When Ba2ZnTeO6 (Fm-3m) is calculated with r2SCAN+rVV10, the shear modulus G is 65 GPa and the Young's modulus is 169 GPa.
We ran r²SCAN on SiC (P-6m2) and found that its shear modulus G is 191 GPa and its Young's modulus is 444 GPa. Measurements on SiC (phase not stated) find a Young's modulus of 470 GPa (293 K). Measurements on SiC (α, P63mc) find a shear modulus of 171 GPa.